Calculated properties

When Ba4MgAl (P4/mmm) is calculated with HISS, the average DOS within approximately ±0.2 eV of the Fermi level is 0.677 states/eV per atom, the GH is 10.57 GPa, the Young's modulus (Voigt–Reuss–Hill average) is 25.11 GPa, the second-order elastic constant C11 is 30.09 GPa, the second-order elastic constant C12 is 6.55 GPa and the second-order elastic constant C13 is 7.59 GPa.